Relaxed structures from a DFT study of a Si vacancy near the interface of SiO2 on relaxed Si0.5Ge0.5(001)

They can include metastable forms and reference structures, such as a clean host or a free molecule. Learned potentials proposed many of the starting structures, and made any amorphous part.

A periodic cell (Ge94H8O144Si177), relaxed in HSE06:
423
Lattice="11.1006 11.1006 0 -11.1006 11.1006 0 0.0499 0.6202 30.3851" pbc="T T T"
H -8.331 8.332 0.033
O -0.507 16.521 0.167
O -7.513 10.903 0.347
O -0.155 11.571 0.282
O -2.631 4.606 0.408
Ge 1.93 7.66 0.403
O -5.623 9.25 0.395
O 5.432 9.265 0.424
O 3.618 11.059 0.442
O -0.122 0.568 0.496
Ge -4.445 12.338 0.504
Ge 6.713 12.354 0.526
Ge 1.713 18.46 0.552
Si 4.748 4.856 0.705
Si -4.435 17.46 0.741
Si -4.712 6.49 0.781
Si -1.157 10.367 0.76
Si 9.986 10.41 0.846
Si 0.97 12.639 0.809
Si 4.587 15.96 0.753
O -0.041 5.554 0.894
Si -1.555 15.543 0.92
Si 1.125 1.524 0.958
Si 5.944 8.386 1.712
Si -2.947 5.489 1.835
Si 2.996 6.028 1.754
Si -5.346 8.437 1.799
Si -8.28 11.333 1.754
Si 2.739 11.488 1.793
Ge 0.151 8.686 1.871
Ge -5.48 14.079 1.929
Ge 5.601 14.081 1.885
Ge 0.11 19.726 1.933
Si -2.871 11.309 2.026
Si 2.8 16.881 1.976
Si 8.314 11.4 2.083
Ge -0.141 14.14 2.164
Si 0.865 5.138 2.255
Si -2.868 16.789 2.313
Ge 0.69 2.896 2.818
Ge -1.514 7.192 3.034
Ge -6.955 12.652 3.249
Ge -6.927 7.259 3.28
Ge 4.327 7.292 3.254
Si -4.143 9.823 3.307
Si 7.052 9.837 3.297
Si -9.546 9.91 3.311
Si 1.558 9.97 3.279
Ge 4.123 12.749 3.28
Si -4.066 4.182 3.394
Si 1.419 15.503 3.356
Ge -1.364 18.326 3.355
Ge -1.361 1.679 3.519
Ge -1.521 12.681 3.483
Si -4.145 15.304 3.528
Ge -0.028 5.861 4.433
Si 2.556 2.779 4.546
Ge -5.492 5.724 4.625
Si -2.751 8.509 4.636
Ge 5.546 11.232 4.615
Ge 5.479 5.669 4.71
Si 2.878 8.602 4.671
Ge -5.566 11.22 4.659
Ge 0.059 11.258 4.69
Si 2.789 14.129 4.716
Ge 0.012 16.854 4.743
Ge 0.024 22.264 4.743
Si 8.338 8.526 4.774
Si -8.28 8.562 4.761
Si -2.752 2.983 4.886
Si -2.79 14.046 4.928
Si 3.926 4.298 5.939
Ge 1.424 7.151 5.947
Si -1.302 4.426 6.013
Si -1.374 9.865 6.038
Ge -4.068 7.094 6.061
Si -6.931 9.901 6.126
Si 4.173 9.934 6.095
Ge 6.958 12.6 6.115
Ge 1.44 12.694 6.098
Si 4.179 15.482 6.064
Ge -4.146 18.164 6.1
Ge 1.447 18.238 6.13
Si 9.699 9.85 6.152
Ge -9.674 12.549 6.156
Ge -4.188 12.589 6.156
Si -1.387 15.474 6.158
Ge 0.038 2.995 7.433
Si 2.704 5.695 7.397
Ge 0.034 8.526 7.441
Ge -5.673 14.076 7.4
Si -2.691 5.705 7.455
Ge -5.495 8.524 7.459
Ge 5.567 8.543 7.464
Si -2.745 11.199 7.469
Si 8.348 11.231 7.508
Si 2.803 11.27 7.484
Ge 0.036 14.095 7.504
Ge 5.567 14.086 7.467
Si -2.782 16.795 7.521
Si 2.814 16.805 7.483
Ge 0.014 19.614 7.545
Si -8.294 11.199 7.553
Ge -1.384 1.582 8.849
Si -4.073 4.332 8.838
Si 1.419 4.339 8.85
Ge 4.111 7.1 8.793
Ge -1.395 12.645 8.85
Si -4.189 15.408 8.823
Ge -6.926 7.12 8.859
Ge -1.383 7.125 8.868
Si -9.662 9.861 8.931
Si -4.098 9.872 8.869
Si 1.443 9.888 8.853
Si 6.981 9.88 8.875
Ge -6.972 12.666 8.903
Ge 4.153 12.683 8.882
Si 1.457 15.441 8.877
Ge -1.424 18.198 8.916
Si 2.788 8.504 10.237
Si -2.784 14.056 10.212
Ge -5.575 16.799 10.216
Ge 5.594 16.794 10.232
Si -2.737 2.972 10.251
Si 2.775 2.998 10.262
Ge 0.009 5.675 10.253
Si -2.767 8.524 10.257
Si 8.305 8.528 10.272
Ge 0.037 11.249 10.262
Ge -5.501 11.255 10.26
Ge 5.588 11.26 10.264
Si 2.8 14.09 10.272
Ge 0.016 16.766 10.267
Si 2.81 19.596 10.289
Ge 0.033 22.37 10.277
Ge 1.44 7.068 11.642
Si -6.918 9.883 11.634
Si -1.406 9.881 11.614
Si 4.166 9.873 11.614
Si -1.421 15.398 11.627
Si -6.964 15.452 11.637
Si 4.167 15.451 11.634
Ge -4.165 18.204 11.644
Si -1.419 20.99 11.614
Si -1.397 4.319 11.657
Ge -4.124 7.112 11.658
Ge -9.653 12.701 11.688
Ge -4.087 12.675 11.672
Ge 1.453 12.684 11.675
Ge 7.016 12.681 11.668
Ge 1.44 18.159 11.663
Si -2.766 5.679 13.019
Ge -0.028 8.479 12.97
Si -2.717 11.237 13.039
Si 2.85 11.243 13.009
Si 8.376 11.24 13.043
Si -8.244 11.26 13.011
Ge 5.603 14.149 13.032
Ge -5.505 14.153 13.025
Si -2.784 16.772 12.993
Ge -0.034 19.588 12.967
Ge 0.024 3.011 13.102
Si 2.777 5.648 13.071
Ge -5.558 8.515 13.071
Ge 5.521 8.511 13.066
Ge 0.012 14.095 13.077
Si 2.789 16.738 13.069
Si 1.398 20.979 14.248
Si 1.401 9.864 14.259
Ge -1.384 7.017 14.414
Si -4.058 9.849 14.402
Si 7.03 9.842 14.393
Ge -6.832 12.679 14.404
Ge 4.262 12.67 14.395
Ge -1.405 18.115 14.394
Ge 4.064 7.097 14.468
Ge -1.387 12.662 14.462
Ge 9.708 12.671 14.462
Si 1.442 15.413 14.528
Si -4.151 15.544 14.473
Si 6.951 15.546 14.476
Ge 4.071 18.198 14.457
Si 1.451 4.326 14.55
Si 2.606 8.513 15.749
Si 2.61 19.623 15.724
Si -2.711 8.476 15.78
Ge 0.097 11.195 15.758
Ge 5.728 11.245 15.796
Ge -5.365 11.252 15.806
Si 2.813 13.951 15.848
Si -2.777 14.13 15.779
Si 8.318 14.133 15.783
Si -2.725 19.571 15.776
Ge 0.097 22.309 15.753
Ge 5.539 5.841 15.935
Si -8.271 13.962 15.859
Ge 0.042 16.843 15.939
Ge 5.535 16.938 15.93
Ge 0.053 5.746 15.968
Ge -7.34 10.256 16.837
Ge 3.765 10.252 16.847
Si -9.073 11.949 16.949
Si -0.903 9.415 16.981
Si 2.026 11.937 16.953
Si -0.912 20.522 16.957
Si 0.814 18.852 17.101
Si 0.822 7.745 17.151
Si -3.944 12.681 17.17
Si 7.146 12.674 17.157
Si -6.859 15.343 17.183
Si 4.227 15.335 17.164
Ge -1.279 4.141 17.3
Si -4.147 7.322 17.265
Si 6.956 7.317 17.287
Ge -1.273 15.241 17.297
H -0.299 3.059 17.773
H -0.283 14.161 17.754
O -2.717 12.082 18.115
O 8.378 12.075 18.094
O -3.427 6.213 18.199
O -3.43 17.288 18.201
O 3.318 5.082 18.294
O -4.733 8.439 18.33
H -7.161 9.865 18.299
H 3.957 9.868 18.309
O 3.316 16.169 18.289
O 6.388 8.417 18.379
Si -5.62 13.73 18.39
Si 5.463 13.723 18.368
O -1.296 9.895 18.513
O -1.305 20.988 18.495
O -9.257 11.844 18.611
O 1.837 11.827 18.614
O 1.035 7.613 18.806
O -6.74 12.59 18.771
O 4.345 12.594 18.787
O 1.024 18.724 18.753
Si -2.304 5.424 19.04
Si -2.303 16.511 19.05
Si -2.198 11.029 19.227
Si 8.904 11.03 19.209
O 0.904 5.104 19.405
O 0.902 16.22 19.39
Si 2.414 4.571 19.535
Si -8.169 12.619 19.528
Si 2.911 12.619 19.533
Si 2.401 15.664 19.525
O 2.333 2.994 19.576
O -1.252 6.515 19.632
O 2.293 14.088 19.556
O -1.255 17.615 19.627
Si 0.347 6.56 19.834
Si -4.565 9.105 19.798
Si 6.55 9.112 19.835
O -3.537 10.343 19.822
O 7.566 10.358 19.823
O -5.084 14.284 19.815
O 6.01 14.316 19.769
Si 0.348 17.684 19.795
O -3.041 4.734 20.312
O -6.009 9.636 20.334
O -3.038 15.823 20.326
O 5.099 9.637 20.358
O -1.311 11.762 20.386
O 9.799 11.771 20.354
Si 6.603 15.359 20.825
O -4.035 8.021 20.892
Si -4.481 15.327 20.868
O 2.994 16.105 20.949
O 2.998 5.034 20.952
O 7.099 8.07 20.964
O -7.921 12.115 21.026
O 3.146 12.133 21.04
O -5.532 16.543 21.025
O 5.56 16.584 20.962
O 3.821 18.565 21.045
O 3.874 7.468 21.133
O 0.748 17.968 21.328
O 0.714 6.79 21.386
Si 4.133 17.06 21.534
Si 4.146 5.945 21.586
Si -6.822 8.927 21.55
Si 4.299 8.952 21.597
Si 10.398 11.434 21.829
Si -0.711 11.379 21.851
O -8.111 9.753 22.035
O -1.048 9.815 22.028
O 2.99 9.77 22.047
O -10.198 11.481 22.006
O 0.888 11.508 22.07
O -1.13 21.007 22.093
Si -8.611 11.288 22.219
Si 2.482 11.302 22.245
O 6.752 14.58 22.215
O -4.298 14.55 22.262
Si -4.275 8.044 22.498
Si 6.839 8.089 22.568
O -5.742 8.702 22.758
O 5.387 8.79 22.809
O 9.757 12.428 22.928
Si 0.415 17.734 22.888
Si 0.415 6.655 22.966
O -1.456 12.237 22.995
O -4.145 6.549 23.075
O 4.072 16.978 23.142
O -4.216 17.677 23.108
O 4.028 5.822 23.19
O -3.178 8.94 23.247
O -0.814 18.693 23.24
O -0.873 7.557 23.256
Si -1.574 8.982 23.292
O -0.17 16.27 23.274
O 7.961 8.91 23.374
Si -1.534 20.105 23.353
O -0.074 5.225 23.546
O -8.112 11.779 23.672
O 3.013 11.783 23.694
Si 6.439 14.196 23.741
O 1.762 7.04 23.785
Si -4.677 14.176 23.783
O 1.743 18.008 23.777
O 5.125 13.286 23.876
O -6.054 13.358 23.893
Si 9.216 13.013 24.334
O -3.538 13.191 24.342
O 7.645 13.289 24.265
Si 3.086 6.335 24.404
Si -1.961 12.9 24.381
Si 3.121 17.406 24.381
Si -4.009 5.896 24.549
O -1.194 14.29 24.581
O -4.778 15.566 24.617
O 6.305 15.577 24.587
Si -1.031 15.882 24.595
Si -4.009 16.992 24.558
O -1.122 3.26 24.729
O -1.162 9.611 24.681
Si -7.15 12.528 24.737
Si 4.032 12.48 24.743
O -2.441 16.665 24.708
O -1.027 20.712 24.727
Si -1.012 4.853 24.819
O -2.453 5.581 24.802
O 2.709 5.069 25.321
O 3.903 7.406 25.294
O 2.876 16.103 25.284
O 3.873 18.502 25.298
O 9.421 11.987 25.55
O -4.627 6.965 25.603
O 3.218 13.55 25.619
O -8.051 13.576 25.568
O -4.601 18.048 25.648
O -1.7 11.939 25.657
O 4.702 11.447 25.807
O -6.452 11.52 25.805
O -0.2 16.288 25.912
Si -0.922 21.737 25.931
Si -0.985 10.524 25.956
O 0.605 10.741 26.136
O -0.346 5.263 26.235
O 0.65 22.011 26.177
Si 3.105 3.886 26.338
Si -5.972 7.561 26.316
Si 5.14 7.554 26.332
Si 3.271 14.973 26.352
O -5.896 9.124 26.733
O 5.205 9.1 26.808
O -6.541 15.219 27.001
Si -6.604 10.539 27.097
Si 4.487 10.523 27.131
O 4.687 15.247 27.095
O -1.567 9.736 27.255
O -1.584 21.093 27.255
O -8.187 10.352 27.378
O 2.893 10.355 27.365
Si 1.402 10.92 27.525
O 2.19 14.944 27.521
Si -0.457 16.219 27.496
O 2.083 3.869 27.567
O 4.888 6.654 27.649
Si -9.643 10.986 27.573
O 4.936 17.785 27.659
Si -0.583 5.038 27.817
O -1.963 16.714 27.837
O 1.325 12.478 27.895
O -9.649 12.507 28.068
O -0.264 14.697 28.057
Si -5.947 16.225 28.11
O -0.35 3.468 28.205
O -2.064 5.539 28.219
O -4.377 15.858 28.223
O 0.595 17.252 28.177
Si 1.185 14.013 28.341
Si 5.135 16.289 28.253
Si 1.163 2.927 28.482
O -5.988 11.154 28.48
O 5.054 11.164 28.527
O 0.62 10.028 28.634
O 0.492 5.907 28.666
Si -0.921 9.493 28.724
O 6.653 15.923 28.704
Si -0.918 20.763 28.683
O 0.65 21.201 28.658
Si -3.114 16.543 28.952
O -0.93 19.201 29.027
Si -3.212 5.68 29.338
O -0.881 7.977 29.303
Si 0.218 18.138 29.482
O -6.643 16.065 29.556
O 4.219 16.188 29.585
O -3.642 17.938 29.627
O -3.895 7.139 29.657
H -3.659 13.487 29.666
H 7.529 13.562 29.726
O -1.765 10.385 29.77
O 9.401 10.499 29.816
Si 0.321 6.986 29.859
O 1.568 14.086 29.9
O 1.533 3.079 30.047
H 2.826 9.309 30.069
Si -5.972 11.29 30.113
O -2.518 15.589 30.135
Si 5.122 11.329 30.163

A periodic cell (Ge94H8O144Si177, charge -1, net moment 1 μB), relaxed in HSE06:
423
Lattice="11.1006 11.1006 0 -11.1006 11.1006 0 0.0499 0.6202 30.3851" pbc="T T T"
H -8.332 8.34 -0.003
O -0.558 16.593 0.12
O -0.708 5.595 0.155
O -0.153 11.443 0.35
O 5.413 9.195 0.392
O -7.593 11.106 0.436
Ge 1.79 7.25 0.494
O -5.831 9.256 0.49
O 3.551 10.948 0.464
Ge 6.636 12.282 0.537
Ge 1.707 18.482 0.531
O -0.14 0.708 0.643
Ge -4.433 12.289 0.553
Si 4.704 4.872 0.71
Si -4.54 6.325 0.744
Si 4.657 15.905 0.721
Si -4.439 17.427 0.736
Si -1.163 10.24 0.826
Si 0.964 12.546 0.802
Si 9.993 10.498 0.88
Si -1.546 15.563 0.894
Si -1.59 4.529 1.001
Si 1.017 1.804 1.082
Si -5.28 8.325 1.722
Si 5.879 8.31 1.701
Si 2.705 11.394 1.828
Si 2.792 5.543 1.927
Ge 0.128 8.496 1.885
Si -8.344 11.552 1.863
Ge 5.595 14.043 1.921
Ge -5.424 14.106 1.903
Si 2.832 16.86 1.91
Ge 0.128 19.78 1.924
Si -2.856 11.246 2.058
Si 8.215 11.332 2.098
Ge -0.125 14.122 2.101
Si -2.85 16.792 2.307
Si -2.997 5.707 2.351
Ge -0.089 3.412 2.521
Ge 4.214 7.12 3.103
Ge -1.372 7.144 3.336
Ge -6.878 7.195 3.251
Si -4.096 9.713 3.302
Si 6.989 9.744 3.291
Si 1.53 9.839 3.275
Si -9.544 9.987 3.303
Ge 4.102 12.686 3.292
Ge -6.897 12.763 3.311
Si 1.443 15.475 3.308
Ge -1.341 18.341 3.333
Ge -1.537 1.672 3.491
Ge -1.493 12.659 3.462
Si -4.104 15.299 3.535
Si 6.904 15.264 3.56
Ge -0.082 5.332 4.431
Si 2.855 8.425 4.623
Ge 5.488 11.131 4.625
Ge -5.53 11.181 4.64
Ge 0.021 0.18 4.691
Si 2.822 2.991 4.735
Ge 5.523 5.698 4.683
Si -8.247 8.576 4.695
Ge 0.053 11.189 4.671
Si 2.768 14.086 4.715
Ge 0.039 16.844 4.701
Ge 5.485 16.777 4.745
Si -2.718 8.489 4.774
Si 8.372 8.539 4.769
Si -2.751 14.025 4.918
Si 8.218 13.98 4.984
Ge 1.447 6.862 5.856
Ge 1.451 1.57 6.095
Si 4.163 4.324 6.113
Ge -4.115 7.058 6.108
Si -1.353 9.85 6.111
Si 4.112 9.805 6.075
Si -6.93 9.902 6.109
Si 9.73 9.908 6.117
Ge -4.127 12.542 6.149
Ge 1.426 12.633 6.085
Si 4.089 15.432 6.144
Si -1.353 15.46 6.142
Ge -4.1 18.164 6.085
Ge 1.469 18.245 6.084
Si -1.444 4.292 6.155
Ge 6.847 12.495 6.175
Ge 0.055 8.362 7.367
Ge 0.02 2.952 7.5
Si 2.772 5.64 7.464
Si -2.778 5.663 7.526
Ge -5.522 8.521 7.479
Ge 5.576 8.502 7.462
Si -8.307 11.234 7.502
Si -2.717 11.182 7.519
Si 2.781 11.188 7.468
Si 8.335 11.195 7.526
Ge -5.523 14.034 7.488
Ge 5.5 14.027 7.511
Ge 0.044 14.062 7.498
Si -2.748 16.782 7.511
Si 2.76 16.802 7.515
Ge 0.031 19.633 7.501
Ge 4.135 7.084 8.832
Si 1.433 9.78 8.817
Si 1.427 4.307 8.88
Ge -1.399 7.078 8.873
Si 6.975 9.841 8.886
Si -9.653 9.872 8.903
Si -4.104 9.855 8.885
Ge -1.38 12.637 8.88
Ge 4.101 12.613 8.903
Ge 9.701 12.634 8.886
Ge -6.956 12.652 8.893
Si -4.097 15.393 8.88
Si 1.427 15.422 8.898
Si 6.964 15.377 8.884
Ge -1.4 18.206 8.892
Ge 4.153 18.207 8.873
Ge 0.042 11.182 10.239
Ge -5.549 16.765 10.232
Ge 0.007 5.648 10.267
Si -2.772 8.496 10.259
Si 2.797 8.478 10.256
Ge -5.507 11.239 10.271
Ge 5.581 11.227 10.274
Si -2.734 14.043 10.271
Si 8.348 14.04 10.273
Si -8.313 14.068 10.274
Si 2.775 14.057 10.281
Ge 0 16.76 10.278
Ge 5.554 16.768 10.255
Si -2.789 19.6 10.275
Si 2.798 19.599 10.287
Ge 0.029 22.332 10.291
Ge 1.438 7.047 11.65
Si -6.925 9.87 11.642
Si -1.415 9.856 11.617
Si 4.164 9.853 11.632
Si -6.955 15.429 11.647
Si -1.423 20.961 11.63
Si -1.405 4.293 11.666
Ge -4.135 7.083 11.655
Ge 1.438 12.641 11.67
Ge -9.654 12.675 11.689
Ge -4.09 12.663 11.684
Ge 7.001 12.651 11.685
Si -1.402 15.394 11.673
Si 4.14 15.42 11.652
Ge -4.152 18.179 11.656
Ge 1.435 18.153 11.663
Si -2.778 5.657 13.02
Ge -0.029 8.464 12.973
Si -8.249 11.248 13.019
Si -2.723 11.221 13.045
Si 2.851 11.234 13.015
Ge -5.503 14.138 13.045
Ge 5.595 14.131 13.045
Si -2.788 16.754 13.021
Ge -0.038 19.568 12.983
Ge 0.024 2.988 13.103
Si 2.778 5.628 13.076
Ge -5.563 8.495 13.066
Ge 5.526 8.488 13.068
Si 8.371 11.219 13.057
Ge 0.024 14.069 13.093
Si 2.775 16.724 13.077
Si 1.396 9.863 14.255
Si 1.394 20.973 14.252
Ge -1.392 6.998 14.405
Si -4.072 9.832 14.399
Si 7.023 9.82 14.404
Ge -6.844 12.67 14.416
Ge 4.257 12.66 14.413
Ge -1.405 18.095 14.408
Ge 4.064 7.084 14.467
Ge -1.397 12.655 14.47
Ge 9.704 12.66 14.47
Si 1.448 15.392 14.544
Si -4.162 15.536 14.499
Si 6.941 15.534 14.487
Ge 4.066 18.186 14.456
Si 1.448 4.307 14.553
Si 2.609 8.514 15.732
Si 2.611 19.619 15.72
Si -2.719 8.458 15.763
Ge -5.385 11.232 15.804
Ge 0.097 11.196 15.757
Ge 5.721 11.226 15.805
Si -2.785 14.12 15.796
Si 8.317 14.129 15.793
Si -2.729 19.549 15.78
Ge 0.096 22.303 15.76
Si 2.825 13.95 15.876
Si -8.274 13.961 15.88
Ge 0.042 16.821 15.946
Ge 5.521 16.931 15.94
Ge 0.046 5.731 15.959
Ge 5.522 5.84 15.957
Si -0.913 9.404 16.949
Ge 3.753 10.244 16.86
Ge -7.357 10.252 16.855
Si -0.915 20.505 16.943
Si 2.022 11.938 16.965
Si -9.082 11.952 16.969
Si 0.816 7.745 17.101
Si 0.814 18.843 17.077
Si -3.974 12.664 17.157
Si 7.14 12.661 17.151
Si 4.224 15.345 17.209
Si -6.88 15.357 17.219
Ge -1.285 4.148 17.319
Si -4.153 7.315 17.254
Si 6.954 7.308 17.299
Ge -1.276 15.234 17.314
H -0.3 3.076 17.805
H -0.289 14.158 17.787
O -2.751 12.043 18.092
O 8.385 12.064 18.075
O -3.445 6.211 18.205
O -3.454 17.267 18.22
O 3.283 5.084 18.33
O -4.74 8.449 18.302
H -7.175 9.862 18.316
H 3.942 9.854 18.321
O 3.294 16.165 18.334
O 6.406 8.426 18.383
Si -5.622 13.739 18.4
Si 5.481 13.726 18.386
O -1.31 9.864 18.487
O -1.312 20.96 18.483
O 1.829 11.846 18.626
O -9.273 11.871 18.632
O 1.035 18.742 18.728
O 1.035 7.646 18.753
O -6.769 12.637 18.807
O 4.329 12.631 18.802
Si -2.307 5.45 19.053
Si -2.295 16.523 19.057
Si -2.203 11.004 19.2
Si 8.92 11.023 19.19
O 0.893 5.177 19.513
Si 2.896 12.644 19.548
O 0.88 16.264 19.458
O 2.276 3.025 19.628
Si 2.39 4.604 19.593
O -1.266 6.57 19.616
Si -8.2 12.658 19.556
O 2.255 14.105 19.607
Si 2.371 15.682 19.574
O -1.266 17.663 19.602
Si 0.331 6.66 19.828
Si -4.57 9.089 19.779
Si 6.568 9.124 19.837
O -3.524 10.312 19.833
O 7.58 10.375 19.827
O -5 14.257 19.804
O 6.106 14.254 19.784
Si 0.334 17.749 19.795
O -3.032 4.773 20.342
O -6.009 9.629 20.323
O -1.287 11.765 20.316
O 9.856 11.764 20.304
O 5.112 9.638 20.357
O -2.994 15.831 20.353
O -4.063 7.967 20.846
Si 6.621 15.344 20.835
Si -4.445 15.322 20.861
O 5.52 16.525 20.905
O 3.008 5.058 21.001
O 7.122 8.087 20.965
O -7.941 12.145 21.05
O 3.153 12.138 21.044
O 2.951 16.134 21.001
O -5.509 16.533 20.957
O 3.85 18.559 21.098
O 3.927 7.462 21.19
O 0.669 7.076 21.346
O 0.703 18.147 21.309
Si 4.205 5.93 21.603
Si -6.798 8.936 21.565
Si 4.332 8.963 21.615
Si 4.144 17.041 21.557
Si -0.709 11.411 21.794
Si 10.414 11.406 21.789
O -1.143 9.878 22.016
O 0.894 11.463 22.034
O -1.13 20.977 22.017
O -8.078 9.773 22.054
O 3.012 9.769 22.05
O -10.189 11.467 22.06
Si 2.488 11.295 22.239
O 6.756 14.603 22.248
Si -8.591 11.302 22.253
O -4.316 14.574 22.273
Si -4.279 7.966 22.453
Si 6.865 8.108 22.568
O -5.689 8.732 22.749
O 5.432 8.844 22.819
Si 0.514 6.839 22.934
O 9.694 12.348 22.875
O -1.402 12.362 22.89
Si 0.501 17.911 22.89
O -4.278 6.464 23.024
O -4.238 17.691 23.096
O 4.166 5.749 23.207
O -3.1 8.702 23.218
O 4.129 16.93 23.168
O -0.125 5.405 23.305
Si -1.56 9.083 23.344
O -0.086 16.457 23.269
O 8.004 8.887 23.385
O -0.635 18.889 23.437
Si -1.508 20.212 23.376
O -0.521 7.895 23.546
O 1.928 6.999 23.68
O -8.051 11.796 23.693
O 3.007 11.788 23.686
O 1.882 18.151 23.686
Si -4.631 14.199 23.808
Si 6.439 14.184 23.767
O 5.04 13.411 23.903
O -6.039 13.443 23.976
O -1.401 3.437 24.231
O 7.539 13.103 24.218
Si 9.143 13.05 24.215
O -3.527 13.127 24.283
Si -1.921 13.056 24.25
O -1.36 14.54 24.276
Si 3.185 6.28 24.386
Si 3.162 17.442 24.366
Si -3.988 5.93 24.529
Si -1.014 16.065 24.538
Si -1.055 4.954 24.55
O -1.519 9.972 24.649
Si -3.95 17.07 24.566
O -2.392 5.844 24.698
Si 3.974 12.542 24.745
O 6.484 15.541 24.663
O -4.586 15.582 24.659
O -2.354 16.948 24.703
O -1.126 21.036 24.674
Si -7.11 12.545 24.784
O 2.757 16.165 25.246
O 2.736 5.028 25.287
O 3.945 7.368 25.296
O 3.916 18.512 25.306
O -4.609 6.998 25.58
O -1.428 12.321 25.599
O 9.578 12.304 25.574
O -8.042 13.554 25.629
O 3.074 13.591 25.567
O -4.571 18.109 25.65
O -6.392 11.541 25.849
O 4.68 11.547 25.823
O -0.266 5.061 25.943
Si -1.005 10.796 25.893
Si 10.207 10.871 25.931
O -0.195 16.237 25.909
O 0.605 10.677 26.014
O -10.407 11.037 26.173
Si -5.936 7.586 26.327
Si 5.164 7.583 26.34
Si 3.155 15.017 26.297
Si 3.151 3.89 26.35
O -5.87 9.142 26.778
O 5.188 9.147 26.761
O -6.481 15.274 26.951
O 4.6 15.282 26.961
Si -6.586 10.558 27.141
Si 4.466 10.562 27.112
O -1.669 10.196 27.234
O 9.543 10.196 27.242
O -8.178 10.363 27.337
O 2.868 10.387 27.292
Si 1.386 10.975 27.404
Si -0.517 5.006 27.533
O 2.147 15.013 27.531
Si -0.467 16.248 27.494
O 2.189 3.9 27.622
Si -9.6 11.052 27.574
O 4.938 6.694 27.666
O 1.274 12.556 27.654
O 4.976 17.787 27.656
O -1.972 16.747 27.813
O -2.027 5.487 27.869
O -0.271 3.491 28.092
O -9.558 12.548 28.139
O -0.283 14.748 28.11
Si 5.147 16.245 28.137
Si -5.92 16.251 28.11
O 0.562 17.326 28.141
O 0.541 6.015 28.226
O -4.358 15.86 28.214
Si 1.156 14.017 28.301
O 6.677 15.778 28.351
Si 1.218 2.977 28.504
O 5.001 11.158 28.535
Si -0.951 9.687 28.593
O 0.589 10.218 28.584
O -6.063 11.161 28.568
O 0.682 21.256 28.635
O -0.857 8.099 28.738
Si -0.899 20.881 28.661
Si -3.105 16.552 28.947
Si -3.133 5.361 29.038
O -0.945 19.309 28.973
Si 0.184 7.044 29.436
Si 0.178 18.217 29.447
O -6.628 16.063 29.539
O 4.354 16.108 29.539
O -3.624 17.942 29.625
O -3.673 6.775 29.669
H -3.648 13.39 29.69
H 7.417 13.419 29.69
O -1.784 10.302 29.824
O 9.465 10.634 29.807
O 1.574 13.913 29.846
O 1.473 3.196 30.079
O -2.501 15.585 30.115
O -2.501 4.44 30.23
Si -6.072 11.329 30.212
Si 5.058 11.263 30.18
H 2.714 8.982 30.284
